Computed values

PBEsol on HSE06 geometries predicts that Co(Zr) in baddeleyite (O2Zr) (charge 0, spin 5/2, about C1 symmetry, nucleus: Zr with 7 O at 2.05 to 2.26 Å, 3.8 Å from the atom with the most spin) (remark: hardly checked against measurements for such a metal; the isotropic part is numerically unsure by about 3 MHz; the isotropic part lacks core polarization) has an isotropic component of the ⁹¹Zr hyperfine tensor of -4.88 MHz. RPBE predicts that Ag(Co) in face-centered cubic Co has a local magnetic moment on the solute atom of 0.0 μB and a change in total magnetic moment due to the defect of -2.1 μB. r²SCAN+rVV10 predicts that the band of the O-H stretch of hydrogen-bonded OH bonded to two Al (the lower in wavenumber of 2 such; one mode per cell) at the reacting site before the step O-SiMe3* + Al2Me6 → O-Al2Me5* + SiMe4 (earlier: SiMe3(NMe2) binds at O-H and loses NMe2 as HNMe2) on (0001)-oriented α-Al2O3 with a hydroxylated surface (15.3 bridging OH sites/nm²) (1.4 nm² per periodic cell) (remark: not checked against measurements) has an infrared intensity per cell for polarization perpendicular to the surface of 0.1 km/mol. transition-state theory on HSE06-D3(BJ)//r²SCAN+rVV10 with a ωB97M-V cluster correction gives the etch step (*Si)2SiBr2 + H2O(g) → (*Si)SiBr2(OH) + *SiH (H2O breaking the Si-Si back bond; once the site has reacted with 1 Br2) on Si(100)-(2×1), with one Br on each dimer atom (1.18 nm² cell) (remark: r2SCAN+rVV10 missed its lab check on barriers; includes the strain of a crowded layer; one ligand starts as a bridge to another atom; other bonds change too) a log10(r/s⁻¹) for barrier crossing per vacant site from the gas at 1 Torr and 25 °C of -4.5, a log10(r/s⁻¹) for barrier crossing per vacant site from the gas at 1 Torr and 250 °C of -2.2, a log10(r/s⁻¹) for barrier crossing per vacant site from the gas at 1 Torr and 600 °C of -0.8, a log10 of the forward rate constant (s⁻¹) at 25 °C, starting from the adsorbed reactant of 2.1 and a log10 of the forward rate constant (s⁻¹) at 250 °C, starting from the adsorbed reactant of 5.4. LAK on r²SCAN geometries gives the F-43m phase of AlAs with Si-for-As substitution at 6.25% of the As positions (doping level 1.4×10²¹ cm⁻³) (neutral dopants arranged periodically, fixed undoped r2SCAN cell, without spin-orbit interaction) (remark: not checked against measurements) an impurity potential seen by holes 0.18 eV from EV at a crystal momentum transfer of 0.78 Å⁻¹ (rms matrix element × V_cell) of 120 eV Å³. r2SCAN meta-GGA predicts that an In atom (bonded to 4 O; to 5 O without the defect; 2.69 Å from the defect) at an O vacancy holding one H (charge +1; as H on metal; the missing O was bonded to 2 In and 1 Ga; nearest metals Ga at 2.0 Å, In at 2.3 Å, In at 2.7 Å, Zn at 3.7 Å and Ga at 3.8 Å) in amorphous In-Ga-Zn oxide (In:Ga:Zn = 10:1:1) (remark: such values missed their lab check, which had only other elements; a learned potential made the glass) has a ¹¹⁵In quadrupolar coupling constant C_Q of -306 MHz and a η (EFG) of 0.71. HISS gives interstitial F near the interface of amorphous HfO2 on amorphous InGaZnO4 (5.0 Å into the amorphous InGaZnO4 from interface 2, bonded to 1 In + 1 Zn at charge -1, Fermi level at the VBM of amorphous InGaZnO4, against F2 molecules) (remark: one site in one model; not checked against measurements) an E_f (q = -1) of 0.26 eV. DFT (PBEsol) gives Zn at the coincidence interface of Ir(111) with N-terminated TiN(111) (one solute atom per 1.02 nm², matched at 16:13 surface cells, rotated by 13.9°, TiN strained by 0.8% and 0.8%) (remark: the same calculation in r2SCAN missed its lab check; an idealized interface, with no sites tried inside the TiN) a Rice-Wang embrittlement energy per solute atom, signed negative for embrittlers and positive for cohesion enhancers, solute ending up on the TiN fracture surface of 0.49 eV.